Relaxed structures from a DFT study of MoF6 adsorbed on Si-terminated Mo3Si(110) precovered with 14.8 H per nm²

They can include metastable forms and reference structures, such as a clean host or a free molecule. Learned potentials proposed many of the starting structures, and made any amorphous part.

A slab (F6H20Mo49Si24, net moment 1.5 μB), relaxed in rev-vdW-DF2 with the first 32 atoms held:
99
Lattice="11.9807 0 0 -3.9936 11.2955 0 0 0 25" pbc="T T F"
Si 5.99 0 6
Si 9.984 1.412 6
Si 1.997 2.824 6
Si 5.99 4.236 6
Si -1.997 5.648 6
Si 1.997 7.06 6
Si 5.99 8.472 6
Si -1.997 9.884 6
Mo 0.499 0.706 6.865
Mo 3.494 0.706 6.865
Mo -0.499 3.53 6.865
Mo 8.486 3.53 6.865
Mo 4.493 6.354 6.865
Mo 7.488 6.354 6.865
Mo 0.499 9.178 6.865
Mo 3.494 9.178 6.865
Mo 7.987 0.706 7.729
Mo 5.99 2.118 7.729
Mo 3.994 3.53 7.729
Mo 1.997 4.942 7.729
Mo 0 6.354 7.729
Mo -1.997 7.766 7.729
Mo 7.987 9.178 7.729
Mo 5.99 10.589 7.729
Mo 1.498 2.118 8.594
Mo 10.483 2.118 8.594
Mo 6.489 4.942 8.594
Mo 9.485 4.942 8.594
Mo 2.496 7.766 8.594
Mo 5.491 7.766 8.594
Mo -1.498 10.589 8.594
Mo 1.498 10.589 8.594
Si 3.988 1.411 9.44
Si 7.985 2.829 9.402
Si 0.004 4.242 9.426
Si 3.987 5.638 9.449
Si 8.001 7.07 9.444
Si 0.007 8.479 9.411
Si 3.991 9.891 9.415
Si 7.981 11.284 9.425
Mo 9.46 0.663 10.302
Mo 6.516 0.758 10.339
Mo 5.429 3.453 10.28
Mo 2.534 3.595 10.324
Mo 1.464 6.306 10.329
Mo -1.458 6.412 10.275
Mo -2.52 9.144 10.324
Mo 6.511 9.198 10.311
Mo 2.006 0.711 11.139
Mo -0.014 2.112 11.137
Mo 9.98 3.529 11.13
Mo 7.992 4.939 11.148
Mo 3.991 7.763 11.134
Mo 2 9.181 11.132
Mo 0.008 10.605 11.136
Mo 5.981 6.345 11.153
Mo 4.418 2.085 12.131
Mo 7.544 2.229 12.089
Mo 0.398 4.858 12.149
Mo 3.573 4.989 12.141
Mo -0.399 7.934 12.078
Mo 4.431 10.466 12.077
Mo 7.573 10.681 12.085
Mo 8.435 7.651 12.153
H 3.359 0.486 12.515
H 0.68 0.918 12.538
H -0.658 3.264 12.541
H 8.701 3.727 12.55
H 4.611 6.602 12.524
H 3.345 8.931 12.538
H 0.688 9.472 12.547
H 7.289 6.171 12.565
Si 5.986 4.157 12.691
Si -1.855 5.86 12.728
Si 1.977 2.911 12.799
Si 6.232 0.16 12.915
Si 9.923 1.175 12.864
Si 1.793 6.932 12.879
Si 6.13 8.661 12.91
Si -2.122 9.697 12.925
H 7.076 1.667 13.7
H 0.695 5.08 13.845
H -0.336 7.915 13.806
H 4.433 10.591 13.806
H 7.474 10.664 13.815
H 8.46 7.836 13.874
H 10.049 1.748 14.242
H 1.779 2.444 14.209
H 2.331 7.247 14.238
F 4.386 2.228 14.334
H 5.778 8.17 14.278
H -1.792 10.22 14.286
H 1.694 11.095 14.257
F 6.167 4.534 14.388
F 3.619 4.837 14.382
Mo 4.607 3.746 15.712
F 6.002 2.739 16.366
F 3.114 3.178 16.648
F 4.788 5.236 16.831

A slab (F6H20Mo49Si24, net moment 1.5 μB), relaxed in rev-vdW-DF2 with the first 32 atoms held:
99
Lattice="11.9807 0 0 -3.9936 11.2955 0 0 0 25" pbc="T T F"
Si 5.99 0 6
Si 9.984 1.412 6
Si 1.997 2.824 6
Si 5.99 4.236 6
Si -1.997 5.648 6
Si 1.997 7.06 6
Si 5.99 8.472 6
Si -1.997 9.884 6
Mo 0.499 0.706 6.865
Mo 3.494 0.706 6.865
Mo -0.499 3.53 6.865
Mo 8.486 3.53 6.865
Mo 4.493 6.354 6.865
Mo 7.488 6.354 6.865
Mo 0.499 9.178 6.865
Mo 3.494 9.178 6.865
Mo 7.987 0.706 7.729
Mo 5.99 2.118 7.729
Mo 3.994 3.53 7.729
Mo 1.997 4.942 7.729
Mo 0 6.354 7.729
Mo -1.997 7.766 7.729
Mo 7.987 9.178 7.729
Mo 5.99 10.589 7.729
Mo 1.498 2.118 8.594
Mo 10.483 2.118 8.594
Mo 6.489 4.942 8.594
Mo 9.485 4.942 8.594
Mo 2.496 7.766 8.594
Mo 5.491 7.766 8.594
Mo -1.498 10.589 8.594
Mo 1.498 10.589 8.594
Si 3.991 1.408 9.443
Si 7.983 2.815 9.433
Si 0.003 4.229 9.398
Si 3.992 5.638 9.446
Si 7.992 7.068 9.43
Si 0.003 8.465 9.421
Si 3.986 9.878 9.408
Si 7.973 11.283 9.439
Mo 9.444 0.648 10.273
Mo 6.523 0.759 10.333
Mo 5.447 3.445 10.281
Mo 2.555 3.589 10.317
Mo 1.47 6.306 10.333
Mo -1.474 6.398 10.3
Mo -2.515 9.158 10.31
Mo 6.516 9.21 10.328
Mo 2.004 0.71 11.145
Mo -0.007 2.115 11.129
Mo 9.994 3.535 11.129
Mo 3.988 7.756 11.13
Mo 1.993 9.178 11.132
Mo 0.005 10.599 11.142
Mo 7.997 4.939 11.157
Mo 5.979 6.341 11.152
Mo 4.442 2.075 12.148
Mo 0.436 4.846 12.07
Mo 3.593 4.979 12.122
Mo 8.408 7.675 12.087
Mo -0.435 7.894 12.079
Mo 4.395 10.427 12.077
Mo 7.543 10.708 12.15
Mo 7.591 2.219 12.174
H 3.366 0.478 12.522
H 0.698 0.924 12.549
H -0.683 3.316 12.537
H 4.615 6.594 12.519
H 3.308 8.89 12.542
H 0.651 9.427 12.542
H 8.678 3.785 12.556
H 7.311 6.173 12.558
Si 9.847 1.201 12.724
Si 5.998 4.135 12.712
Si 1.988 2.894 12.778
Si 6.188 0.136 12.886
Si -1.922 5.882 12.871
Si 1.744 6.907 12.909
Si 6.117 8.669 12.928
Si -2.132 9.702 12.907
H 0.932 5.388 13.683
H 8.506 7.703 13.817
H -0.406 7.788 13.81
H 4.353 10.438 13.804
H 7.371 2.018 13.88
H 7.507 10.51 13.87
H 1.77 2.489 14.206
H 2.323 7.243 14.243
H 1.683 11.089 14.248
H 9.908 5.322 14.252
H 5.793 8.14 14.288
H -1.79 10.19 14.278
F 4.372 2.246 14.355
F 6.139 4.568 14.4
F 3.589 4.847 14.358
Mo 4.578 3.778 15.713
F 5.955 2.788 16.418
F 3.066 3.227 16.63
F 4.729 5.289 16.808

A slab (F6H20Mo49Si24, net moment 1.3 μB), relaxed in rev-vdW-DF2 with the first 32 atoms held:
99
Lattice="11.9807 0 0 -3.9936 11.2955 0 0 0 25" pbc="T T F"
Si 5.99 0 6
Si 9.984 1.412 6
Si 1.997 2.824 6
Si 5.99 4.236 6
Si -1.997 5.648 6
Si 1.997 7.06 6
Si 5.99 8.472 6
Si -1.997 9.884 6
Mo 0.499 0.706 6.865
Mo 3.494 0.706 6.865
Mo -0.499 3.53 6.865
Mo 8.486 3.53 6.865
Mo 4.493 6.354 6.865
Mo 7.488 6.354 6.865
Mo 0.499 9.178 6.865
Mo 3.494 9.178 6.865
Mo 7.987 0.706 7.729
Mo 5.99 2.118 7.729
Mo 3.994 3.53 7.729
Mo 1.997 4.942 7.729
Mo 0 6.354 7.729
Mo -1.997 7.766 7.729
Mo 7.987 9.178 7.729
Mo 5.99 10.589 7.729
Mo 1.498 2.118 8.594
Mo 10.483 2.118 8.594
Mo 6.489 4.942 8.594
Mo 9.485 4.942 8.594
Mo 2.496 7.766 8.594
Mo 5.491 7.766 8.594
Mo -1.498 10.589 8.594
Mo 1.498 10.589 8.594
Si 3.978 1.409 9.416
Si 7.987 2.818 9.431
Si -0.007 4.227 9.412
Si 3.977 5.625 9.442
Si 7.984 7.048 9.409
Si -0.001 8.457 9.448
Si 7.985 11.289 9.418
Si 4.002 9.893 9.456
Mo 9.431 0.645 10.334
Mo 6.531 0.766 10.282
Mo 5.441 3.468 10.27
Mo 1.454 6.308 10.278
Mo -1.456 6.403 10.35
Mo -2.511 9.1 10.288
Mo 2.52 3.577 10.354
Mo 6.519 9.222 10.353
Mo -0.005 2.09 11.136
Mo 9.97 3.527 11.135
Mo 7.97 4.918 11.123
Mo 5.97 6.333 11.124
Mo 3.986 7.752 11.134
Mo 0.012 10.589 11.117
Mo 1.976 0.677 11.156
Mo 1.996 9.186 11.154
Mo 4.371 1.959 12.088
Mo 0.391 4.785 12.06
Mo 8.386 7.574 12.064
Mo 4.374 10.529 12.148
Mo 7.542 10.659 12.142
Mo 7.53 2.24 12.166
Mo 3.562 5.059 12.232
Mo -0.43 7.851 12.291
H 0.614 0.985 12.545
H -0.69 3.244 12.533
H 8.668 3.746 12.546
H 7.316 6.062 12.547
H 3.359 8.931 12.52
H 0.691 9.403 12.539
H 3.302 0.414 12.557
H 4.675 6.612 12.554
Si 5.824 4.016 12.729
Si 1.857 6.865 12.746
Si -2.187 9.701 12.7
Si 6.033 0.205 12.797
Si 9.865 1.352 12.842
Si 2.109 3.025 12.94
Si -1.863 5.788 12.936
Si 6.217 8.56 12.9
H -1.054 8.971 13.691
H 6.995 10.114 13.726
H 4.358 1.938 13.814
H 0.358 4.739 13.787
H 8.294 7.663 13.79
H 7.579 2.131 13.889
H 3.334 4.78 13.927
H -0.657 7.178 13.871
H 10.301 1.691 14.235
H 5.66 8.183 14.229
H 1.753 2.498 14.291
H 9.734 5.28 14.286
F 4.456 10.406 14.331
F 1.728 10.925 14.409
F 2.727 8.588 15.004
Mo 3.165 10.174 15.892
F 7.375 0.691 16.137
F 4.48 9.505 17.008
F 1.862 9.955 17.213

A slab (F6H20Mo49Si24, net moment 1 μB), relaxed in rev-vdW-DF2 with the first 32 atoms held:
99
Lattice="11.9807 0 0 -3.9936 11.2955 0 0 0 25" pbc="T T F"
Si 5.99 0 6
Si 9.984 1.412 6
Si 1.997 2.824 6
Si 5.99 4.236 6
Si -1.997 5.648 6
Si 1.997 7.06 6
Si 5.99 8.472 6
Si -1.997 9.884 6
Mo 0.499 0.706 6.865
Mo 3.494 0.706 6.865
Mo -0.499 3.53 6.865
Mo 8.486 3.53 6.865
Mo 4.493 6.354 6.865
Mo 7.488 6.354 6.865
Mo 0.499 9.178 6.865
Mo 3.494 9.178 6.865
Mo 7.987 0.706 7.729
Mo 5.99 2.118 7.729
Mo 3.994 3.53 7.729
Mo 1.997 4.942 7.729
Mo 0 6.354 7.729
Mo -1.997 7.766 7.729
Mo 7.987 9.178 7.729
Mo 5.99 10.589 7.729
Mo 1.498 2.118 8.594
Mo 10.483 2.118 8.594
Mo 6.489 4.942 8.594
Mo 9.485 4.942 8.594
Mo 2.496 7.766 8.594
Mo 5.491 7.766 8.594
Mo -1.498 10.589 8.594
Mo 1.498 10.589 8.594
Si 3.982 1.413 9.407
Si 7.986 2.816 9.437
Si -0.004 4.225 9.405
Si 3.981 5.631 9.436
Si 7.982 7.049 9.409
Si -0.002 8.454 9.448
Si 3.992 9.887 9.401
Si 7.988 11.284 9.411
Mo 6.528 0.769 10.285
Mo 5.446 3.467 10.275
Mo 1.456 6.306 10.285
Mo -2.516 9.108 10.287
Mo 9.456 0.657 10.353
Mo 2.52 3.576 10.378
Mo -1.457 6.403 10.359
Mo 6.53 9.22 10.354
Mo -0.005 2.081 11.126
Mo 9.978 3.522 11.123
Mo 7.974 4.924 11.121
Mo 5.967 6.34 11.136
Mo 3.98 7.767 11.131
Mo 0.03 10.58 11.116
Mo 1.99 0.675 11.152
Mo 1.978 9.197 11.158
Mo 4.384 1.947 12.076
Mo 7.516 2.238 12.147
Mo 0.395 4.781 12.056
Mo 8.386 7.591 12.065
Mo 4.371 10.495 12.083
Mo 7.595 10.66 12.14
Mo 3.558 5.059 12.212
Mo -0.422 7.863 12.244
H 3.307 0.418 12.543
H 0.621 0.999 12.549
H -0.694 3.251 12.521
H 8.664 3.733 12.523
H 7.328 6.072 12.546
H 4.662 6.633 12.542
H 3.346 8.916 12.543
Si 5.837 4.038 12.731
Si 1.858 6.917 12.743
Si -2.123 9.728 12.693
Si 6.04 0.146 12.831
Si -1.844 5.84 12.949
Si 6.198 8.632 12.92
Si 9.697 1.207 12.955
Si 2.14 3.059 12.984
H -0.98 9.003 13.638
H 4.768 11.018 13.725
H 4.347 1.985 13.793
H 3.17 4.514 13.839
H 0.391 4.729 13.784
H -0.717 7.139 13.81
H 8.35 7.652 13.793
H 7.175 10.127 13.758
H 7.764 2.11 13.863
H 10.297 1.554 14.275
H 1.788 2.498 14.319
H 9.751 5.29 14.282
H 5.68 8.27 14.273
F 1.847 10.963 14.477
F -1.006 11.023 15.072
F 0.614 9.055 15.705
F 4.768 1.34 16.182
Mo 0.511 10.819 16.235
F 2.04 10.602 17.304
F -0.602 10.657 17.692

A slab (H20Mo48Si24), relaxed in rev-vdW-DF2 with the first 32 atoms held:
92
Lattice="11.9807 0 0 -3.9936 11.2955 0 0 0 25" pbc="T T F"
Si 5.99 0 6
Si 9.984 1.412 6
Si 1.997 2.824 6
Si 5.99 4.236 6
Si -1.997 5.648 6
Si 1.997 7.06 6
Si 5.99 8.472 6
Si -1.997 9.884 6
Mo 0.499 0.706 6.865
Mo 3.494 0.706 6.865
Mo -0.499 3.53 6.865
Mo 8.486 3.53 6.865
Mo 4.493 6.354 6.865
Mo 7.488 6.354 6.865
Mo 0.499 9.178 6.865
Mo 3.494 9.178 6.865
Mo 7.987 0.706 7.729
Mo 5.99 2.118 7.729
Mo 3.994 3.53 7.729
Mo 1.997 4.942 7.729
Mo 0 6.354 7.729
Mo -1.997 7.766 7.729
Mo 7.987 9.178 7.729
Mo 5.99 10.589 7.729
Mo 1.498 2.118 8.594
Mo 10.483 2.118 8.594
Mo 6.489 4.942 8.594
Mo 9.485 4.942 8.594
Mo 2.496 7.766 8.594
Mo 5.491 7.766 8.594
Mo -1.498 10.589 8.594
Mo 1.498 10.589 8.594
Si 3.989 1.4 9.425
Si 7.99 2.821 9.43
Si -0.003 4.247 9.427
Si 3.996 5.651 9.435
Si 7.997 7.068 9.445
Si 0.009 8.481 9.416
Si 3.996 9.889 9.416
Si 7.983 11.289 9.421
Mo 6.554 0.743 10.312
Mo 9.466 0.675 10.316
Mo 5.459 3.439 10.285
Mo 2.521 3.61 10.32
Mo 1.446 6.313 10.332
Mo -1.461 6.416 10.278
Mo -2.525 9.138 10.32
Mo 6.514 9.207 10.314
Mo 1.998 0.715 11.131
Mo -0.001 2.128 11.145
Mo 9.992 3.542 11.146
Mo 4.002 7.766 11.127
Mo 2.002 9.183 11.148
Mo 0.003 10.606 11.135
Mo 7.989 4.935 11.151
Mo 5.988 6.338 11.15
Mo 4.429 2.061 12.035
Mo 3.545 4.971 12.056
Mo -0.405 7.927 12.091
Mo 4.422 10.478 12.093
Mo 7.569 10.686 12.082
Mo 7.556 2.244 12.159
Mo 0.41 4.851 12.183
Mo 8.432 7.64 12.155
H 3.334 0.476 12.509
H 0.669 0.931 12.536
H 4.579 6.605 12.502
H 3.356 8.921 12.541
H 0.667 9.48 12.547
H -0.647 3.262 12.565
H 8.703 3.705 12.582
H 7.278 6.195 12.583
Si 5.878 4.081 12.705
Si -1.859 5.851 12.723
Si 6.163 0.147 12.844
Si 9.868 1.199 12.899
Si 2.061 2.962 12.868
Si 1.794 6.939 12.859
Si 6.126 8.675 12.905
Si -2.132 9.702 12.913
H -0.351 7.925 13.82
H 4.51 10.583 13.82
H 7.457 10.576 13.807
H 7.603 2.007 13.87
H 0.604 5.072 13.889
H 8.44 7.822 13.877
H 1.839 2.357 14.227
H 2.407 7.181 14.206
H 1.641 11.148 14.218
H 10.21 1.69 14.27
H 5.782 8.186 14.275
H -1.8 10.222 14.276
